First-principles data

With DD-PBE0 on HSE06 geometries, we obtain for the W interstitial in α-Al2O3 (+1 charge state, S = 1/2, near-Ci symmetry) a N↑ − N↓ summed over all Al atoms of 0.04 electrons, a N↑ − N↓ summed over all O atoms of 0.24 electrons and a N↑ − N↓ summed over all W atoms of 0.72 electrons.